First-principles data

Cd4SnS5 [I4/mmm, tetragonal] by r2SCAN → frequency of the lowest Γ-point optical mode (negative values denote imaginary frequencies) 41.58 cm⁻¹
Cu2Ag [Cmcm] by HSE06 → density of states N(E) averaged over approximately EF ± 0.2 eV 0.244 states/eV per atom
Be2SSe [P-4m2], at 4.5 GPa by r2SCAN → volume change -4.571 %
Nb2VAu9 [P-3m1, trigonal] by PET-OMat-S (machine-learned potential) → mean atomic volume 18.0 Å^3/atom